Compound & Space group & System & Theory & Remark & Result \\
\hline
InSe & - & sheet, +4% uniaxial strain along a shortest lattice vector & rSCAN & - & hole mass (harmonic mean over directions) 0.657 m_e \\
CuGaI4 & P2/m & - & PBE+D3(BJ) & without LO-TO splitting & highest zone-center phonon frequency 153 cm⁻¹ \\
FeNi$_{4}$W$_{3}$O$_{16}$ & C2 & - & PBE+U & - & lattice constant a 9.219 Å; lattice constant b 11.36 Å; lattice constant c 5.021 Å; β of the conventional cell 91.10 ° \\
Mn$_{2}$Fe$_{3}$PdNi$_{4}$ & P4mm & uniaxial strain ∥ [110]: +0.5% & DFT (PBE) & - & lattice constant a 2.653 Å; lattice constant c 17.45 Å; density 8.360 g/cm³; mean distance to the nearest neighbour 2.530 Å; shortest distance from Fe to its first shell of neighbours 2.506 Å; longest distance from Fe to its first shell of neighbours 2.687 Å \\